DFT results

Calculations on a thin (10-10)-oriented layer of Fe2Ge (approximately 11 Å thick) with DFT (r2SCAN) yield a net magnetization of 1.59 μB per atom.
Calculations on Mn8GaGe3 [Amm2] with HISS yield a net magnetization of 2.75 μB per atom.
With hybrid DFT (HSE06), we obtain for CrCo5Ga4(101) surface [P4/mmm] (film 8.3 angstroms in thickness) a net magnetization of 0.98 μB per atom.
Calculations on NiAgF2(11-20) surface [R-3m] (film 5.8 angstroms in thickness) with DFT (r2SCAN) yield a net magnetization of 0.48 μB per atom.
Calculations on Ni2Cu3 [C2/m] with DFT (r2SCAN) yield a net magnetization of 0.17 μB per atom.
With DFT (r2SCAN), we obtain for La2FeSnO6(11-20) surface [R-3] (film 5.8 angstroms in thickness) (remark: not the ground state) a net magnetization of 0.40 μB per atom.
Calculations on the (110) surface of TbHg [Pm-3m] (5.2 Å film) with DFT (r2SCAN) yield a net magnetization of 3.33 μB per atom.
Calculations on Pt2Co3Cu3 [C222] with hybrid DFT (HSE06) (remark: doubtful: the cell isn't fully relaxed) yield a net magnetization of 0.91 μB per atom.